Calculated properties

DD-RSH-CAM run on alpha-AlF₃ (R-3c, no. 167), interstitial Cu (Cuᵢ) finished: shortest Cu–F bond length, q = +3 = 1.86 Å, shortest Cu–F bond length, q = +2 = 1.95 Å, shortest Cu–F bond length, q = +1 = 2.16 Å, shortest Cu–F bond length, q = 0 = 2.35 Å, shortest Cu–F bond length, q = -1 = 2.36 Å
r²SCAN run on orthorhombic YF₃ (Pnma, no. 62), Cu substitutional on Y (CuY) (remark: this charge state isn't settled) finished: shortest Cu–F bond length, q = -1 = 1.92 Å, displacement of Cu from the lattice site in charge state -1 = 0.83 Å, shortest Cu–F bond length, q = -4 = 2.14 Å, displacement of Cu from the lattice site in charge state -4 = 1.29 Å
HSE run on sellaite (MgF₂), Cu substitutional on Mg (CuMg) (remark: this charge state isn't settled) finished: shortest Cu–F bond length, q = +1 = 1.89 Å, displacement of Cu from the lattice site in charge state +1 = 0.00 Å, shortest Cu–F bond length, q = -1 = 2.10 Å, displacement of Cu from the lattice site in charge state -1 = 0.01 Å